Calculated properties

HISS predicts that H_i near the a-HfO2/1L-WS2 interface (4.3 Å into the amorphous HfO2 from interface 1, bonded to 1 Hf + 1 O at charge +1, bonded to 2 Hf at charge -1, Fermi level at the VBM of monolayer WS2, against H2 molecules) (remark: one site in one model; not checked against measurements) has a formation energy (charge +1) of -1.85 eV and a formation energy (charge 0) of 2.77 eV.
G0W0@ωB97X-D3(BJ)//ωB97X-D3(BJ) gives gaseous MoCl(CO)4 (name: tetracarbonylchloromolybdenum) (remark: not checked against measurements) a binding energy of occupied level 7 (counted from the highest, with levels of like energy grouped) of 12.1 eV, a binding energy of occupied level 8 (counted from the highest, with levels of like energy grouped) of 14.6 eV, a binding energy of occupied level 9 (counted from the highest, with levels of like energy grouped) of 15.4 eV, a binding energy of occupied level 10 (counted from the highest, with levels of like energy grouped) of 15.9 eV, a binding energy of occupied level 11 (counted from the highest, with levels of like energy grouped) of 16.1 eV and a binding energy of occupied level 12 (counted from the highest, with levels of like energy grouped) of 16.5 eV.